HSE06 on r2SCAN geometries run on InGaZnO4 in the amorphous phase, O atom (bonded to 1 Ga and 3 Zn; 2.71 Å from the defect) at an O vacancy holding one H (charge +1; as H on metal; the missing O was bonded to 2 In and 2 Zn; nearest metals In at 2.0 Å, Zn at 2.2 Å, Zn at 2.2 Å, In at 2.6 Å and Zn at 3.2 Å) (remark: such values missed their lab check; a learned potential made the glass) finished: ¹⁷O quadrupolar coupling constant C_Q = 3.05 MHz